r²SCAN on HSE06 geometries run on cubic In₂O₃, pair made of a magnesium dopant on an indium site and a germanium dopant on an indium site, charge +1, spin 1/2, on the In site with 6 O at a mean 2.18 Å and the In site with 6 O at a mean 2.19 Å, about C1 symmetry, nucleus: In with 6 O at 2.14 to 2.27 Å, 4.59 Å from the atom with the most spin (remark: a lower, rearranged state exists; the isotropic part lacks core polarization) finished: isotropic hyperfine coupling constant a_iso for ¹¹⁵In = -87.5 MHz, anisotropic ¹¹⁵In hyperfine interaction constant b (A∥ = a + 2b) = 4.65 MHz